First-principles data

[r2SCAN] PbRuO3 (space group P63mc): mean atomic volume = 15 Å³ per atom
[MACE-MPA-0 (machine-learned potential)] Cu4Ge2Te3Se3 (space group P1, triclinic): mean atomic volume = 25 Å³ per atom
[HSE06] Pb2CoLaSi (space group Fmm2, orthorhombic): mean atomic volume = 23 Å³ per atom
[r2SCAN] Cu2GaYO4 (space group Imm2, orthorhombic): mean atomic volume = 13 Å³ per atom
[PET-MAD-S 1.6+D3(BJ) (machine-learned potential)] Ga3In5Te2Se4S2 (space group Pm, monoclinic): mean atomic volume = 28 Å³ per atom
[optPBE-vdW] Sn3Au6In2Sr4Ge5 (space group Fmm2, orthorhombic): mean atomic volume = 25 Å³ per atom
[EAM (force field)] AuCuPd7 (space group Cm, monoclinic): mean atomic volume = 15 Å³ per atom
[PBEsol] MnMgRbCl6 (space group C2, monoclinic): mean atomic volume = 28 Å³ per atom